Compound & Symmetry & System & Functional & Remark & Result \\
\hline
Zr3Ir2RhGa3 & P-62m & - & PBEsol+DMFT & - & largest long-lived d-shell local moment in the paramagnetic state 0.053 μ_B; largest unscreened (instantaneous) d-shell local moment 1.181 μ_B; quasiparticle mass enhancement 1.015 \\
Mg4IrPtSn2 & P-6m2 & Mn_Ir defect, 1/4 substitution & PBEsol+DMFT & - & largest long-lived d-shell local moment in the paramagnetic state 2.869 μ_B; largest unscreened (instantaneous) d-shell local moment 3.103 μ_B \\
FeRhCoGa (110) surface & F-43m & 6.2 Å thick film & PBEsol+DMFT & - & largest long-lived d-shell local moment in the paramagnetic state 2.805 μ_B; largest unscreened (instantaneous) d-shell local moment 2.950 μ_B \\
TaNbW4 & P-3m1 & - & PBEsol+DMFT & - & largest long-lived d-shell local moment in the paramagnetic state 0.057 μ_B; largest unscreened (instantaneous) d-shell local moment 1.700 μ_B; quasiparticle mass enhancement 1.015 \\
monoclinic CoGeO3 (001) surface & - & 4.9 Å thick film & PBEsol+DMFT & - & largest long-lived d-shell local moment in the paramagnetic state 2.898 μ_B; largest unscreened (instantaneous) d-shell local moment 2.922 μ_B \\
CsFeMo2O8 & P-3 & - & PBEsol+DMFT & not the ground state & largest long-lived d-shell local moment in the paramagnetic state 4.642 μ_B; largest unscreened (instantaneous) d-shell local moment 4.678 μ_B \\
TlSe-type InGaTe2 & - & Co_In defect, 1/8 substitution & PBEsol+DMFT & - & largest long-lived d-shell local moment in the paramagnetic state 1.977 μ_B; largest unscreened (instantaneous) d-shell local moment 1.995 μ_B \\
NiFe & R3m & - & PBEsol+DMFT & - & largest long-lived d-shell local moment in the paramagnetic state 2.082 μ_B; largest unscreened (instantaneous) d-shell local moment 2.515 μ_B \\
HfMnIrRh & F-43m & neutral Hf_Rh defect, 32 atoms/cell & PBEsol+DMFT & - & largest long-lived d-shell local moment in the paramagnetic state 3.923 μ_B; largest unscreened (instantaneous) d-shell local moment 4.027 μ_B \\
MgNiIn5 & P4/mmm & neutral V_Mg defect, 28 atoms/cell & PBEsol+DMFT & - & largest long-lived d-shell local moment in the paramagnetic state 0.058 μ_B; largest unscreened (instantaneous) d-shell local moment 0.957 μ_B \\
Mn7AsP3 & P-6m2 & - & PBEsol+DMFT & - & largest long-lived d-shell local moment in the paramagnetic state 3.723 μ_B; largest unscreened (instantaneous) d-shell local moment 3.850 μ_B \\
PdS & P6_3/mmc & - & PBEsol+DMFT & - & largest long-lived d-shell local moment in the paramagnetic state 0.073 μ_B; largest unscreened (instantaneous) d-shell local moment 0.931 μ_B; quasiparticle mass enhancement 1.123 \\